{"compound": "Hf2TiTaN", "space_group": "P4/mmm", "system": "neutral missing Ta atom, periodic cell with 40 atoms", "method": "r2SCAN", "mean outward displacement of first-shell atoms from the defect site [angstrom]": 0.055, "maximum displacement of a host atom from its unrelaxed position [angstrom]": 0.179}
{"compound": "PtSTe", "space_group": "C2/m", "system": "neutral antisite S on the Pt sublattice, periodic cell with 36 atoms", "method": "r2SCAN+rVV10", "mean outward displacement of first-shell atoms from the defect site [angstrom]": 0.102, "maximum displacement of a host atom from its unrelaxed position [angstrom]": 0.203}
{"compound": "Zr3Nb4N7", "space_group": "Cm", "system": "neutral missing N atom (site 7 of 7), periodic cell with 42 atoms", "method": "r2SCAN", "mean outward displacement of first-shell atoms from the defect site [angstrom]": 0.005, "maximum displacement of a host atom from its unrelaxed position [angstrom]": 0.274}
{"compound": "La5Ga4Al", "space_group": "P4/mmm", "system": "neutral Al vacancy, 40-atom cell", "method": "r2SCAN", "mean outward displacement of first-shell atoms from the defect site [angstrom]": -0.071, "maximum displacement of a host atom from its unrelaxed position [angstrom]": 0.113}
{"compound": "SnSi5CGe5", "space_group": "Pmm2", "system": "neutral antisite C on the Sn sublattice, periodic cell with 48 atoms", "method": "r2SCAN", "mean outward displacement of first-shell atoms from the defect site [angstrom]": -0.482, "maximum displacement of a host atom from its unrelaxed position [angstrom]": 0.492}
{"compound": "NbWTe4", "space_group": "P-3m1", "system": "neutral missing Te atom (site 4 of 4), periodic cell with 48 atoms", "method": "r2SCAN+rVV10", "mean outward displacement of first-shell atoms from the defect site [angstrom]": 0.264, "maximum displacement of a host atom from its unrelaxed position [angstrom]": 0.510}
{"compound": "Y2ScAs2", "space_group": "P4/mbm", "system": "neutral Y vacancy, 30-atom cell", "method": "r2SCAN", "mean outward displacement of first-shell atoms from the defect site [angstrom]": -0.049, "maximum displacement of a host atom from its unrelaxed position [angstrom]": 0.353}
{"compound": "Zr8C4N3O", "space_group": "R-3m", "system": "neutral N vacancy, 32-atom cell", "method": "r2SCAN", "mean outward displacement of first-shell atoms from the defect site [angstrom]": 0.049, "maximum displacement of a host atom from its unrelaxed position [angstrom]": 0.060}
{"compound": "PtNiPb2O6", "space_group": "R3", "system": "neutral O vacancy (site 2 of 2), 40-atom cell", "method": "r2SCAN", "remark": "not the ground state", "mean outward displacement of first-shell atoms from the defect site [angstrom]": 0.035, "maximum displacement of a host atom from its unrelaxed position [angstrom]": 0.472}
{"compound": "V2W2CN3", "space_group": "Fmm2", "system": "neutral missing N atom (next to 4 V and 2 W), periodic cell with 24 atoms", "method": "r2SCAN", "mean outward displacement of first-shell atoms from the defect site [angstrom]": 0.022, "maximum displacement of a host atom from its unrelaxed position [angstrom]": 0.038}
{"compound": "InAlN2", "space_group": "Cm", "system": "neutral In vacancy (site 3 of 3), 32-atom cell", "method": "r2SCAN", "mean outward displacement of first-shell atoms from the defect site [angstrom]": 0.108, "maximum displacement of a host atom from its unrelaxed position [angstrom]": 0.156}
{"compound": "Ga2AsSb", "space_group": "P1", "system": "neutral missing Sb atom (site 1 of 2), periodic cell with 32 atoms", "method": "r2SCAN", "mean outward displacement of first-shell atoms from the defect site [angstrom]": -0.269, "maximum displacement of a host atom from its unrelaxed position [angstrom]": 0.668}
{"compound": "GeSi5", "space_group": "P63mc", "system": "neutral missing Si atom (site 3 of 5), periodic cell with 48 atoms", "method": "PBEsol", "remark": "doubtful: the cell, or its vacuum, may be too small for this result", "mean outward displacement of first-shell atoms from the defect site [angstrom]": 0.178, "maximum displacement of a host atom from its unrelaxed position [angstrom]": 0.839}
{"compound": "In4Ga2AsSb5", "space_group": "P3m1", "system": "neutral Ga-on-Sb antisite (site 4 of 5), 36-atom cell", "method": "r2SCAN", "mean outward displacement of first-shell atoms from the defect site [angstrom]": -0.179, "maximum displacement of a host atom from its unrelaxed position [angstrom]": 0.205}
{"compound": "KLaO2", "space_group": "P63/mmc", "system": "neutral missing O atom, periodic cell with 32 atoms", "method": "r2SCAN", "mean outward displacement of first-shell atoms from the defect site [angstrom]": 0.067, "maximum displacement of a host atom from its unrelaxed position [angstrom]": 0.104}
{"compound": "Nb8AsP7", "space_group": "Cmm2", "system": "neutral antisite As on the Nb sublattice (site 2 of 5), periodic cell with 32 atoms", "method": "r2SCAN", "mean outward displacement of first-shell atoms from the defect site [angstrom]": 0.074, "maximum displacement of a host atom from its unrelaxed position [angstrom]": 0.099}
{"compound": "TaMnPt2", "space_group": "P4/mmm", "system": "neutral antisite Pt on the Ta sublattice, periodic cell with 32 atoms", "method": "r2SCAN", "mean outward displacement of first-shell atoms from the defect site [angstrom]": 0.009, "maximum displacement of a host atom from its unrelaxed position [angstrom]": 0.068}
{"compound": "CoPt9Cu2", "space_group": "P4/mmm", "system": "neutral missing Pt atom (site 3 of 4), periodic cell with 48 atoms", "method": "r2SCAN", "mean outward displacement of first-shell atoms from the defect site [angstrom]": -0.051, "maximum displacement of a host atom from its unrelaxed position [angstrom]": 0.057}
{"compound": "La6SiP2S3", "space_group": "C2/m", "system": "neutral missing P atom, periodic cell with 36 atoms", "method": "r2SCAN", "mean outward displacement of first-shell atoms from the defect site [angstrom]": 0.071, "maximum displacement of a host atom from its unrelaxed position [angstrom]": 0.079}
{"compound": "MoRhP", "space_group": "Pnma", "system": "neutral missing Rh atom, periodic cell with 24 atoms", "method": "r2SCAN", "mean outward displacement of first-shell atoms from the defect site [angstrom]": -0.064, "maximum displacement of a host atom from its unrelaxed position [angstrom]": 0.158}
{"compound": "La2Rh2Au", "space_group": "P4/mbm", "system": "neutral Au vacancy, 30-atom cell", "method": "r2SCAN", "mean outward displacement of first-shell atoms from the defect site [angstrom]": 0.302, "maximum displacement of a host atom from its unrelaxed position [angstrom]": 0.303}
{"compound": "SrHOI", "space_group": "C2/m", "system": "neutral missing H atom, periodic cell with 32 atoms", "method": "PBEsol", "mean outward displacement of first-shell atoms from the defect site [angstrom]": 0.624, "maximum displacement of a host atom from its unrelaxed position [angstrom]": 0.731}
{"compound": "martensitic NbCo2Sn", "system": "neutral missing Co atom (site 1 of 2), periodic cell with 32 atoms", "method": "PBEsol", "remark": "doubtful: the result may have an error that comes from the set-up or the analysis", "mean outward displacement of first-shell atoms from the defect site [angstrom]": 0.003}
{"compound": "BaMg2Ag4", "space_group": "I4/mmm", "system": "neutral antisite Mg on the Ag sublattice, periodic cell with 28 atoms", "method": "r2SCAN", "mean outward displacement of first-shell atoms from the defect site [angstrom]": 0.025, "maximum displacement of a host atom from its unrelaxed position [angstrom]": 0.107}